{"compound": "monoclinic Mo4ReS9Te", "space_group": "Cm", "system": "-1.6% biaxial strain parallel to (001)", "method": "HSE06+D3(BJ)", "mean density of states in a window of roughly ±0.4 eV centred on EF [states/eV per atom]": 0.273, "spin polarisation near the Fermi level [%]": 6.95}